Crystal & Case & Theory & Remark & Step dipole moment per period (positive if it lowers the work function) [D] \\
\hline
CoSi2 & [11-2]-oriented open step edge on the (111) face, fluorite-type, no reconstruction, one-trilayer-high step from the (597) vicinal surface, 13.2 Å wide terraces with full Si-Co-Si termination, edge termination ranked third in stability by PBEsol at the midpoint of the chemical potential range, minimum coordination number 4 (on Co), Si-deficient by 1 atom per period with respect to the crystal and its terraces & DFT (PBEsol) & such dipoles came out smaller than the few measured ones & 0.732 \\